transition-state theory on r²SCAN+rVV10 gives the reaction O-H* + MoCl5 → O-MoCl4* + HCl at a full inhibitor layer of 3-hexyne (bound by hexyne + H* → C6H11*; 2.5 per nm²) on amorphous HfO2 with 6.7 OH per nm² (1.19 nm² cell, gas at 10 Pa) (remark: not checked against measurements; an unconfirmed saddle; one patch of a glass that a learned potential made; the adsorbed precursor is ionized, so this holds only at about one per cell; with estimated vibrations) an Arrhenius parameter Ea for the rate constant from the adsorbed state at 400 °C of 0.81 eV, a log10 of the first-order pre-exponential factor for reaction of the adsorbed species in s⁻¹ at 400 °C of 11.8 and a log10 of the rate constant from the adsorbed state in s⁻¹ at 400 °C of 5.8. HSE06 gives a vacancy of Hf in HfSiO4 in I41/amd (in its lowest form at each charge) (remark: a doubtful state; not checked against measurements) a ∂E^f/∂ε_biax, (001) plane, tensile ε > 0, q = -4, EF = VBM of -193 meV/% and a rate of change of formation energy with axial tensile strain, stress applied along [100] only, charge -4, electron chemical potential at the valence band maximum of -92 meV/%. ωB97M-V/SMD//B3LYP-D4 with no outer waters gives [Pb(NO3)2(H2O)2] (solvent: water) (roughly pentagonal pyramidal, singlet, ligand bound by 4 O; ligand, in any protonation state: nitrate) (remark: a structure keeps a stray imaginary mode) an energy of the highest occupied molecular orbital of -10.376 eV, a LUMO energy (may be a diffuse state) of 0.521 eV, a Gibbs energy of solvation in a continuum solvent of -200.1 kJ/mol and a dipole moment μ of 19.52 D. r²SCAN+rVV10 gives the band of the bend of NH bonded to two Si (the highest in wavenumber of 3 such; one mode per cell) at the reacting site after the step N-H* + SiMe2(NMe2)2 → N-SiMe2(NMe2)* + HNMe2 on NH2/NH-terminated β-Si3N4(0001) (6.0 NH2 nm⁻², 6.0 NH nm⁻²) (supercell cross-section 1.5 nm²) (remark: such values missed their lab check in r2SCAN+rVV10; the product may have lower forms) a harmonic vibrational wavenumber ν̃ of 1258 1/cm.